The reaction Br* + H* → HBr(g) (recombinative desorption) at two neighbouring atoms of a step's edge (Ge-Br and Ge-H) on 2×1-reconstructed Si(001) with unrebonded SB steps, otherwise H-terminated (in-plane supercell area 4.73 nm²) was studied in transition-state theory on rev-vdW-DF2//r2SCAN+rVV10 (remark: r2SCAN+rVV10 missed its lab check on barriers; a spin crossing wasn't calculated; a state with two lone dangling bonds may have a lower, spin-polarized form; the products lie above the transition state; the saddle may be that of another motion), where its log k (base 10, s⁻¹), 400 °C equals -2.1, its log k (base 10, s⁻¹), 600 °C equals 1.4, its log k (base 10, s⁻¹), 800 °C equals 3.6 and its log k (base 10, s⁻¹), 1000 °C equals 5.2. Within transition-state theory on rev-vdW-DF2//r2SCAN+rVV10, the reaction H* + H* → H2(g) (recombinative desorption) at the two atoms of the upper terrace's last dimer (Si-H and Si-H) on H/Si(001)-(2×1) with rebonded SB-type steps (in-plane supercell area 4.73 nm²) (remark: r2SCAN+rVV10 missed its lab check on barriers; a bare dimer is flat rather than buckled in some state) is found to have a log k (base 10, s⁻¹), 400 °C of -4.2, a log k (base 10, s⁻¹), 600 °C of -0.1, a log k (base 10, s⁻¹), 800 °C of 2.4 and a log k (base 10, s⁻¹), 1000 °C of 4.2. Within transition-state theory on ωB97M-V//r2SCAN+rVV10, the reaction N-H* + Ta(NtBu)(NEt2)3 → N-Ta(NtBu)(NEt2)2* + HNEt2 (first ligand exchange) on β-Si3N4(0001) with 6.0 NH2 and 6.0 NH per nm² (1.50 nm² cell) (remark: r2SCAN+rVV10 missed its lab check on barriers) is found to have a lg(k/s⁻¹), adsorbed state → TS, at 100 °C of -5.4, a lg(k/s⁻¹), adsorbed state → TS, at 200 °C of -1.5, a lg(k/s⁻¹), adsorbed state → TS, at 300 °C of 0.9 and a lg(k/s⁻¹), adsorbed state → TS, at 400 °C of 2.7. The reaction CH3* → CH2* + H* (decomposition of an adsorbed fragment; the group's H moves to a surface C atom that is two bonds from its site) at two neighbouring top atoms (C-CH3 and bare C) on otherwise H-covered diamond(111) (A_cell = 0.88 nm²) was studied in transition-state theory on HSE06-D3(BJ)//r2SCAN+rVV10 with a ωB97M-V cluster correction (remark: r2SCAN+rVV10 missed its lab check on barriers), where its log10 of the first-order rate constant for barrier crossing in 1/s at 700 °C equals 6.6, its log10 of the first-order rate constant for barrier crossing in 1/s at 900 °C equals 7.7 and its log10 of the first-order rate constant for barrier crossing in 1/s at 1100 °C equals 8.5. The reaction BH2* → BH* + H* (decomposition of an adsorbed fragment; the group's H moves to a surface Ge atom that is three or more bonds from its site, and its B atom bonds to a surface Ge atom that is bonded to its site) at the two atoms of one dimer (Ge-BH2 and Ge-H) on otherwise clean Ge(001)-2×1 with an in-plane strain of +1.5% (in-plane supercell area 2.64 nm²) was studied in transition-state theory on rev-vdW-DF2//r2SCAN+rVV10 (remark: r2SCAN+rVV10 missed its lab check on barriers; the surface rearranged as it relaxed), where its log k (base 10, s⁻¹), 300 °C equals -0.3, its log k (base 10, s⁻¹), 400 °C equals 1.7 and its log k (base 10, s⁻¹), 500 °C equals 3.2. The reaction N (adatom) + Si (top layer) → N (top layer) + Si (adatom) (an adatom's exchange into the top layer) on clean Si(001)-2×1, strained by +3.0% in its plane (2.51 nm² cell) was studied in transition-state theory on r2SCAN+rVV10 (remark: not checked against measurements; a bare dimer is flat rather than buckled in some state; its electronic state is in doubt; on this stretched face a flat dimer may be lower), where its log k (base 10, s⁻¹), 400 °C equals 3.7, its log k (base 10, s⁻¹), 600 °C equals 5.9, its log k (base 10, s⁻¹), 800 °C equals 7.2 and its log k (base 10, s⁻¹), 1000 °C equals 8.1. Within transition-state theory on HSE06-D3(BJ)//r2SCAN+rVV10 with a ωB97M-V cluster correction, the reaction Cl* + H* → HCl(g) (recombinative desorption) at neighbouring atoms of two dimers in one row (Si-Cl and Si-H) on otherwise H-terminated Si(001)-(2×1) with one C atom as the dimer partner of the first atom (in-plane supercell area 2.36 nm²) (remark: r2SCAN+rVV10 missed its lab check on barriers; a state with two lone dangling bonds may have a lower, spin-polarized form; the saddle may be that of another motion) is found to have a log k (base 10, s⁻¹), 400 °C of -9.8, a log k (base 10, s⁻¹), 600 °C of -4.1, a log k (base 10, s⁻¹), 800 °C of -0.5 and a log k (base 10, s⁻¹), 1000 °C of 1.9. Within transition-state theory on HSE06-D3(BJ)//r2SCAN+rVV10 with a ωB97M-V cluster correction, the etch step (*O)3SiF + HF(g) + H2O(g) → (*O)2SiF2 + *OH + H2O(g) (HF breaking the Si-O back bond, with H2O as the proton's relay) on amorphous SiO2 with 1.4 free OH per nm² (at the Si that starts bonded to F at 1.58, O at 1.62, O at 1.64 and O at 1.66 Å, whose 1.66 Å bond breaks, 1.45 nm² cell) (remark: r2SCAN+rVV10 missed its lab check on barriers; a lower adsorbed state, with the proton already passed, may exist; one patch of a glass that a learned potential made; one site of one small amorphous model; the surface is metastable, as it has a lower form) is found to have a log₁₀[k(25 °C)/s⁻¹] for reaction from the adsorbed complex of 5.2, a log₁₀[k(250 °C)/s⁻¹] for reaction from the adsorbed complex of 8.1 and a log₁₀[k(600 °C)/s⁻¹] for reaction from the adsorbed complex of 9.6.